Calculated properties

We ran Exact exchange alone, on PBE+U's orbitals on RbPdF3 (Pm-3m, cubic) (u change: 4.0) and found that its nearest-neighbor magnetic coupling J1 (exact exchange only, positive = antiferromagnetic) is 1.84 meV.
We ran r2SCAN on Zn3BeTe4 (P-43m) and found that its Fermi-level limit for hole doping, measured upward from the top of the valence band is -0.64 eV and its n-type Fermi-level limit below EC is 0.99 eV.
When B4 ZnO (start: r²SCAN) is calculated with G0W0 from r2SCAN, the minimum direct gap from r²SCAN-based G₀W₀ is 2.92 eV and the minimum direct gap minus fundamental gap from G0W0 on top of r2SCAN is 0.00 eV. When ZnO (P63mc) is measured, the band gap is 3.2 eV (bulk).
When perovskite KNiF3 (Pm-3m, cubic) is calculated with r2SCAN, the coupling between nearest neighbours by the try's own method (positive if antiferromagnetic) is 18.9 meV.